Computed values

ωB97M-V//r2SCAN+rVV10 gives the reaction O-H* + Ru(EtCp)2 → O-Ru(EtCp)* + EtCpH (Ru(EtCp)2 = bis(ethylcyclopentadienyl)ruthenium) at a full inhibitor layer of acetylacetone (enol) (bound by Hacac → C5H7O2* + H*; 0.7 per nm²) on non-crystalline SiO2 with 4.1 surface OH groups per square nanometer (in-plane cell area 1.45 nm²) (remark: not checked against measurements; one patch of a glass that a learned potential made; the slab has a lower form) a transition-state level, with the zero of energy at the separated reactants of 1.15 eV, an activation barrier relative to the adsorbed state of 2.27 eV, a ΔE, separated reactants → adsorbed products of -0.06 eV and a ΔEr for non-interacting reactants going to non-interacting products of 1.95 eV.
DD-r2SCAN gives antisite Zn on the Ga sublattice (Zn_Ga) in InGaZnO4 in P2/m (ordered-cation model, N↑ − N↓ equivalent to 1 μB at q = 0 and 0 μB at q = -1) (remark: such values missed their lab check) a vertical luminescence energy for conduction-band electron capture, initial defect charge 0 of 1.59 eV, a vertical photoionization energy for electron emission from charge state -1 of 3.71 eV, a vertical transition energy for radiative hole capture, initial charge state -1 of 0.37 eV and a vertical photoionisation energy for hole release from charge state 0 of 2.49 eV.
rev-vdW-DF2 gives Mo(N(CH3)2)2 adsorbed on Mo(110) an adsorbate net charge from Bader charge analysis of -0.56 e, a change in work function due to adsorption of one adsorbate per 1.12 nm² of -1.09 eV and an ω_max of the adsorbate (harmonic) of 2974 cm⁻¹.
CCSD(T)//ωB97X-D3(BJ) predicts that the Br-loss channel forming ReO2⁻ in DEA to gaseous ReO2Br (remark: not checked against measurements; some of this molecule's thresholds have a large triples correction) has a 0 K thermochemical threshold energy of 1.68 eV.